Simulation summary

| Compound | Symmetry | Method | Remark | Energy of mixing from As2Te3 and As2S3 in the C2/m structure [meV/atom] |
|---|---|---|---|---|
| As<sub>2</sub>STe<sub>2</sub> | C2/m | vdW-DF-C09 | doubtful: it includes the strain energy of another functional's geometry | 35.52 |
| As<sub>4</sub>S<sub>5</sub>Te | Cm | DFT-LDA | doubtful: it includes the strain energy of another functional's geometry | 1.700 |